Computed values

Q: What does DFT-PBE give for the (11-20) surface of In2CS [R3m] (3.8 Å film) (remark: doubtful: it includes the strain energy of another functional's geometry)?
A: The surface energy γ is 0.63 J m⁻².

Task: estimate the DFT-PBE result for a (110)-oriented NiFe2Ru surface [P4/mmm] (4.2 Å slab).
Answer: surface energy γ 2.02 J m⁻²

Q: What does PET-OMat-S (machine-learned potential) give for the (001) surface of LiGe [I41/amd] (17.1 Å film)?
A: The surface energy γ is 0.40 J m⁻².

Task: estimate the SevenNet-l3i5 (machine-learned potential) result for a (11-20)-oriented δ-tungsten mononitride surface (11.5 Å slab).
Answer: surface energy γ 1.64 J m⁻²

Task: estimate the DFT-PBEsol result for a (10-10)-oriented NbTiBa2S6 surface [P-3m1] (5.8 Å slab).
Answer: surface energy γ 0.31 J m⁻²

Q: What does SevenNet-l3i5 (machine-learned potential) give for a (0001)-oriented tellurium-I surface (6.0 Å slab)?
A: The surface energy γ is 0.23 J m⁻².

Q: What does DFT-PBEsol give for a (010)-oriented ordered GeS0.4Te0.6 surface [Cm] (8.0 Å slab)?
A: The surface energy γ is 0.32 J m⁻².

Q: What does DFT-PBE give for the (100) surface of BaAg2As2 [I4/mmm] (6.7 Å film) (remark: doubtful: it includes the strain energy of another functional's geometry)?
A: The surface energy γ is 0.81 J m⁻².

Task: estimate the rigid-ion Morse (force field) result for a (11-20)-oriented ordered Mg0.5Zn0.5O surface [R3m] (6.5 Å slab).
Answer: surface energy γ 1.28 J m⁻²

Q: What does PET-OMAD-S (machine-learned potential) give for a (100)-oriented bct tin surface [I4/mmm] (6.0 Å slab)?
A: The surface energy γ is 0.44 J m⁻².
Experiment gives Sn (I41/amd) a mean surface energy of 0.685 J/m² (at the melting point).

Q: What does DFT (LDA) give for a (010)-oriented orthorhombic palladium monogermanide surface (7.1 Å slab) (remark: doubtful: it includes the strain energy of another functional's geometry)?
A: The surface energy γ is 1.43 J m⁻².

Task: estimate the DFT (r2SCAN) result for a (11-20)-oriented Na3As-type lithium phosphide surface (10.6 Å slab) (remark: doubtful: it includes the strain energy of another functional's geometry).
Answer: surface energy γ 0.80 J m⁻²

Task: estimate the DFT-PBEsol result for a (110)-oriented PbFeRu2 surface [Fm-3m] (8.8 Å slab).
Answer: surface energy γ 1.61 J m⁻²

Task: estimate the PBE+D3(BJ) result for a (100)-oriented LaTeF surface [P4/nmm] (4.3 Å slab) (remark: doubtful: it includes the strain energy of another functional's geometry).
Answer: surface energy γ 0.59 J m⁻²

Q: What does DFT-PBE give for a (11-20)-oriented strontium subnitride surface [R-3m] (5.7 Å slab) (remark: doubtful: it includes the strain energy of another functional's geometry)?
A: The surface energy γ is 0.64 J m⁻².

Task: estimate the PET-OMAD-S (machine-learned potential) result for a (11-20)-oriented TiSiC2 surface [P3m1] (9.7 Å slab).
Answer: surface energy γ 1.95 J m⁻²

Task: estimate the SevenNet-0 (machine-learned potential) result for a (110)-oriented AgPS3 surface [C2/m] (17.0 Å slab).
Answer: surface energy γ 0.02 J m⁻²

Q: What does MACE-MPA-0 (machine-learned potential) give for a (11-20)-oriented ordered Ga0.5Al0.5P surface [P3m1] (11.7 Å slab)?
A: The surface energy γ is 0.74 J m⁻².

Q: What does SevenNet-l3i5+D3(BJ) (machine-learned potential) give for the (10-10) surface of wurtzite AlP [P63mc] (10.0 Å film)?
A: The surface energy γ is 1.04 J m⁻².

Task: estimate the PET-OMat-S (machine-learned potential) result for a (001)-oriented ordered W0.6Mo0.4 surface [C2/m] (14.9 Å slab).
Answer: surface energy γ 3.20 J m⁻²

Task: estimate the DFT-PBEsol result for a (100)-oriented Mo2CSi surface [Pmn2_1] (8.9 Å slab).
Answer: surface energy γ 2.94 J m⁻²

Q: What does DFT-PBE give for a (100)-oriented NiPtGe surface [Pmmn] (4.2 Å slab) (remark: doubtful: it includes the strain energy of another functional's geometry)?
A: The surface energy γ is 1.21 J m⁻².

Task: estimate the DFT-PBE result for the (100) surface of Ru2GeSi [P21] (9.5 Å film) (remark: doubtful: it includes the strain energy of another functional's geometry).
Answer: surface energy γ 1.73 J m⁻²

Q: What does BLYP give for a (111)-oriented L12 FeNi3 surface [Pm-3m] (4.1 Å slab) (remark: doubtful: it includes the strain energy of another functional's geometry)?
A: The surface energy γ is 1.71 J m⁻².